Computed values

r²SCAN gives Au2InGa2 (P63/mmc) a field gradient Vzz (In) of 7.18 ×10²¹ V/m², a field gradient's asymmetry (In) of 0.00, a quadrupole coupling size (In) of 134 MHz, a highest NQR line (In) of 22.3 MHz, a field gradient Vzz (Ga) of -2.65 ×10²¹ V/m² and a field gradient's asymmetry (Ga) of 0.00.
r²SCAN predicts that TiVC2 (P63/mmc) has a site moments (V) of 0.45 μB.